Computed values

We ran HSEsol on a (100)-oriented surface of FePt4Ni3 (#139) (9.5 Å thick film) (remark: doubtful: it includes the strain energy of another functional's geometry) and found that its surface energy per unit area is 2.29 J m⁻².

When a (100)-oriented surface of Cd4ZnSeTe4 (#119) (6.7 Å thick film) is calculated with PET-MAD-S 1.6+D3(BJ) (machine-learned potential), the surface energy per unit area is 0.45 J m⁻².